First-principles data

At the transition-state theory on r2SCAN+rVV10 level, the reaction HfCpCl3 → Hf(C5H5)Cl2* + Cl* (HfCpCl3 = trichloro(cyclopentadienyl)hafnium) at a full inhibitor layer of acetylacetone (enol) (bound by Hacac → C5H7O2* + ½ H2; 2.7 per nm²) on pristine W(110) (in-plane cell area 1.48 nm², pressure of the gas 10 Pa) (remark: not checked against measurements; from a constrained structure, not a true saddle; with estimated vibrations) shows a log10 of the prefactor of the reaction from the adsorbed state in s⁻¹ (250 °C) of 12.2 and a log10 of the rate constant of the reaction from the adsorbed state in s⁻¹ (250 °C) of -4.2.
According to transition-state theory on r2SCAN+rVV10, the reaction BuSH → SBu* + H* (by S-H scission, opening one of the surface's Si-N bonds; BuSH = butanethiol) on β-Si3N4(0001) with mixed OH/NH termination (6.0 and 6.0 groups per nm², respectively) (in-plane cell area 1.50 nm², pressure of the gas 10 Pa) (remark: this method missed its lab check on sticking probabilities; a higher saddle may lie on the way; a lower path may exist; the slab has a lower form; with estimated vibrations) has a log10 of the prefactor of the reaction from the adsorbed state in s⁻¹ (250 °C) of 11.1 and a log10 of the rate constant of the reaction from the adsorbed state in s⁻¹ (250 °C) of -11.9.
At the transition-state theory on r2SCAN+rVV10 level, the reaction Ru(dmbd)(CO)3 → Ru(dmbd)(CO)2* + CO* (Ru(dmbd)(CO)3 = tricarbonyl(2,3-dimethylbutadiene)ruthenium) on clean TiN(100) surface (in-plane cell area 1.16 nm², pressure of the gas 10 Pa) (remark: this method missed its lab check on sticking probabilities; with estimated vibrations) shows a log10 of the prefactor of the reaction from the adsorbed state in s⁻¹ (250 °C) of 13.8 and a log10 of the rate constant of the reaction from the adsorbed state in s⁻¹ (250 °C) of 6.1.
According to transition-state theory on r2SCAN+rVV10, the reaction MoO2Cl2 → MoO2Cl* + Cl* at a full inhibitor layer of butanal (bound by butanal → C4H7O* + ½ H2; 5.9 per nm²) on pristine Mo(110) (in-plane cell area 1.54 nm², pressure of the gas 10 Pa) (remark: not checked against measurements; from a constrained structure, not a true saddle; the adsorbed precursor is ionized, so this holds only at about one per cell; the inhibitors move aside, over an unknown barrier; with estimated vibrations) has a log10 of the prefactor of the reaction from the adsorbed state in s⁻¹ (400 °C) of 11.5 and a log10 of the rate constant of the reaction from the adsorbed state in s⁻¹ (400 °C) of -1.2.
At the transition-state theory on r2SCAN+rVV10 level, the reaction CF3C2H4SH → C3H4F3S* + H* (by C-H scission) on pristine Cu(111) (in-plane cell area 0.88 nm², pressure of the gas 10 Pa) (remark: this method missed its lab check on sticking probabilities; with estimated vibrations) shows a log10 of the prefactor of the reaction from the adsorbed state in s⁻¹ (250 °C) of 13.0 and a log10 of the rate constant of the reaction from the adsorbed state in s⁻¹ (250 °C) of 0.8.
At the transition-state theory on r2SCAN+rVV10 level, the reaction O-[C3H9Si]* + HfCl4 → O-HfCl3* + [C3H9Si]Cl at a full inhibitor layer of (dimethylamino)trimethylsilane (bound by SiMe3(NMe2) + H* → SiC3H9* + C2H7N; 3.9 per nm²), less one molecule per cell, on amorphous Ta2O5 with 4.7 OH per nm² (1.27 nm² cell, gas at 10 Pa) (remark: not checked against measurements; one patch of a glass that a learned potential made; the slab has a lower form; with estimated vibrations) shows a log10 of the prefactor of the reaction from the adsorbed state in s⁻¹ (250 °C) of 13.1 and a log10 of the rate constant of the reaction from the adsorbed state in s⁻¹ (250 °C) of -6.8.
At the transition-state theory on r2SCAN+rVV10 level, the reaction PhCOOH → C7H5O2* + H* (by O-H scission, opening one of the surface's Si-O bonds; PhCOOH = benzoic acid) on OH-terminated amorphous SiO2 (4.1 OH nm⁻²) (in-plane cell area 1.45 nm², pressure of the gas 10 Pa) (remark: this method missed its lab check on sticking probabilities; one patch of a glass that a learned potential made; the slab has a lower form; with estimated vibrations) shows a log10 of the prefactor of the reaction from the adsorbed state in s⁻¹ (250 °C) of 14.5 and a log10 of the rate constant of the reaction from the adsorbed state in s⁻¹ (250 °C) of 2.0.
According to transition-state theory on r2SCAN+rVV10, the reaction [C6H5N]H* + Hf(NMe2)4 → [C6H5N]Hf(NMe2)3* + HNMe2 (Hf(NMe2)4 = tetrakis(dimethylamido)hafnium) at a full inhibitor layer of aniline (bound by aniline + OH* → C6H6N* + H2O; 2.3 per nm²), less one molecule per cell, on hydroxylated monoclinic ZrO2(-111), with 4.5 bridging OH per nm² (1.33 nm² cell, gas at 10 Pa) (remark: not checked against measurements; from a constrained structure, not a true saddle; the top may be a constrained point on the way into the layer; with estimated vibrations) has a log10 of the prefactor of the reaction from the adsorbed state in s⁻¹ (250 °C) of 7.4 and a log10 of the rate constant of the reaction from the adsorbed state in s⁻¹ (250 °C) of 5.5.
According to transition-state theory on r2SCAN+rVV10, the reaction O-[C4H12NSi]* + WF6 → O-WF5* + [C4H12NSi]F at a full inhibitor layer of bis(dimethylamino)dimethylsilane (bound by SiMe2(NMe2)2 + H* → SiC4H12N* + C2H7N; 1.8 per nm²), less one molecule per cell, on OH-terminated amorphous Al2O3 (7.2 OH nm⁻²) (in-plane cell area 1.11 nm², pressure of the gas 10 Pa) (remark: not checked against measurements; an unconfirmed saddle; one patch of a glass that a learned potential made; other bonds change too; the slab has a lower form; with estimated vibrations) has a log10 of the prefactor of the reaction from the adsorbed state in s⁻¹ (400 °C) of 12.5 and a log10 of the rate constant of the reaction from the adsorbed state in s⁻¹ (400 °C) of 6.5.
At the transition-state theory on r2SCAN+rVV10 level, the reaction [C6H15O3Si]* + Hf(OtBu)4 → OtBu* + [C6H15O3Si]Hf(OtBu)3* (Hf(OtBu)4 = tetrakis(tert-butoxo)hafnium) at a full inhibitor layer of trimethoxy(propyl)silane (bound by Si(nPr)(OMe)3 → SiC6H15O3* + ½ H2; 1.9 per nm²) on bare Ru(0001) (1.57 nm² cell, gas at 10 Pa) (remark: not checked against measurements; a structure isn't fully relaxed; from a constrained structure, not a true saddle; with estimated vibrations) shows a log10 of the prefactor of the reaction from the adsorbed state in s⁻¹ (250 °C) of 11.8 and a log10 of the rate constant of the reaction from the adsorbed state in s⁻¹ (250 °C) of -17.5.
At the transition-state theory on r2SCAN+rVV10 level, the reaction O-H* + HfCp(NMe2)3 → O-Hf(C5H5)(NMe2)2* + HNMe2 (HfCp(NMe2)3 = (cyclopentadienyl)tris(dimethylamido)hafnium) at a full inhibitor layer of HCOOH (bound by HCOOH + OH* → CHO2* + H2O; 6.7 per nm²), less one molecule per cell, on OH-terminated amorphous HfO2 (6.7 OH nm⁻²) (in-plane cell area 1.19 nm², pressure of the gas 10 Pa) (remark: not checked against measurements; a lower path may exist; a surface atom is drawn up, over an unknown barrier; from a constrained structure, not a true saddle; one patch of a glass that a learned potential made; other bonds change too; the top may be a constrained point on the way into the layer; with estimated vibrations) shows a log10 of the prefactor of the reaction from the adsorbed state in s⁻¹ (250 °C) of 8.1 and a log10 of the rate constant of the reaction from the adsorbed state in s⁻¹ (250 °C) of -12.1.
At the transition-state theory on r2SCAN+rVV10 level, the reaction MoO2Cl2 → MoO2Cl* + Cl* at a full inhibitor layer of ethanol (bound by EtOH → C2H5O* + H*; 5.1 per nm²) on clean C54-TiSi2(001) (in-plane cell area 1.57 nm², pressure of the gas 10 Pa) (remark: not checked against measurements; from a constrained structure, not a true saddle; the slab has a lower form; the top may be a constrained point on the way into the layer; with estimated vibrations) shows a log10 of the prefactor of the reaction from the adsorbed state in s⁻¹ (400 °C) of 12.2 and a log10 of the rate constant of the reaction from the adsorbed state in s⁻¹ (400 °C) of 9.5.
At the transition-state theory on r2SCAN+rVV10 level, the reaction N-H* + HfCp(NMe2)3 → N-Hf(NMe2)3* + CpH (HfCp(NMe2)3 = (cyclopentadienyl)tris(dimethylamido)hafnium) on AlN(0001) with a mixed 3:1 NH2:NH3 termination, one group on every top Al atom (in-plane cell area 1.00 nm², pressure of the gas 10 Pa) (remark: this method missed its lab check on sticking probabilities; a lower path may exist; the polar slab has an unscreened field; with estimated vibrations) shows a log10 of the prefactor of the reaction from the adsorbed state in s⁻¹ (250 °C) of 11.0 and a log10 of the rate constant of the reaction from the adsorbed state in s⁻¹ (250 °C) of -19.3.
According to transition-state theory on r2SCAN+rVV10, the reaction HfCl4 → HfCl3* + Cl* (opening one of the surface's Si-Si bonds) on Si(100)-(2×1), with one Cl on each dimer atom (1.18 nm² cell, gas at 10 Pa) (remark: this method missed its lab check on sticking probabilities; a higher saddle may lie on the way; a lower path may exist; the saddle covers only part of the step; with estimated vibrations) has a log10 of the prefactor of the reaction from the adsorbed state in s⁻¹ (250 °C) of 11.3 and a log10 of the rate constant of the reaction from the adsorbed state in s⁻¹ (250 °C) of -11.2.